First-principles data

LiH2OCl (Pmma), P substituting for O, 1 in 8 | BLYP | total magnetization of the cell 1 μB | maximum local spin moment 0.387 μB
CdAl4As4Se (R3m), Ge_As defect (site 1 of 4), 1 in 16 | r2SCAN+D3(BJ)-ATM (remark: doubtful: the moment doesn't fit the electron count, so bands are partly filled on this k-mesh) | total magnetization of the cell 0.777 μB | maximum local spin moment 0.193 μB